DFT results

Q: What does r²SCAN give for neutral antisite Te on the Se sublattice in Ge4SSeTe2 (Pm, monoclinic) (biaxial ε∥ = -1.5%, (010) plane in the ordered lattice's basis, cell size 32 atoms)?
A: The calculated energy separation between the highest filled and lowest empty states is 0.125 eV.

Task: estimate the GGA-PBE result for CaAg (010) (Cmcm, no. 63) (17.1 Å thick) (remark: doubtful).
Answer: density of electronic states g(E) within roughly 0.2 eV on either side of the Fermi level 0.687 states/eV per atom

Q: What does GGA-PBEsol give for a (101) slab of MnSn$_{2}$ (manganese distannide) (I4/mcm, no. 140) (10.3 Å thick)?
A: The specific surface energy is 0.97 J/m2.

Q: What does revPBE+D3(BJ) give for a sheet of α-SnO (P4/nmm) (3 layers)?
A: The ionization energy is 4.15 eV.
In the lab, SnO (P4/nmm) shows an ionisation energy of 4.65 eV (film, p-type, measured in air, photoelectron spectroscopy in air).

Task: estimate the LDA result for a 2D sheet of ordered Hf$_{0.5}$Zr$_{0.5}$S$_{2}$ (C2/m, no. 12) (thickness 1 layer).
Answer: EA 5.51 eV

Q: What does GGA-PBE give for Cu$_{2}$InAlO$_{4}$ (11$\bar{2}$0) (P$\bar{3}$m1, no. 164) (4.7 Å thick)?
A: The EA is 4.24 eV.

Task: estimate the r²SCAN result for neutral H at an interstitial site in B2 nickel monoaluminide (Pm$\bar{3}$m, no. 221) (32-site supercell, μ_Ni at the Ni-rich limit) (remark: doubtful: it includes the strain energy of another functional's geometry).
Answer: formation enthalpy 0.84 eV

Q: What does GGA-PBEsol give for a Ga-for-Al substitution (next to 12 Al) in NiAl$_{7}$ (I4/mmm, no. 139) (7.14% Ga doping)?
A: The density of electronic states g(E) within roughly 0.4 eV on either side of the Fermi level is 0.381 states/eV per atom.

Task: estimate the MS2 result for CrBO3 (R-3c).
Answer: largest atomic spin magnetic moment 2.857 Bohr magnetons

Q: What does PBE+D3(BJ) give for an As-for-Se substitution in HfSnS$_{3}$Se (P3m1, no. 156) (substitution level 1/4)?
A: The calculated energy separation between the highest filled and lowest empty states is 0.000 eV.

Task: estimate the EAM (force field) result for CoNi2Al2 (Imm2) (remark: doubtful: it relaxed to a cell whose proportions differ from the given one's by over 8%).
Answer: atomic volume 11.9 Å³/atom

Task: estimate the GGA-PBE result for orthorhombic barium dichloride (Pnma, no. 62).
Answer: calculated largest E$_{g}$ near the Fermi energy 5.120 eV and calculated energy separation between the highest filled and lowest empty states 5.120 eV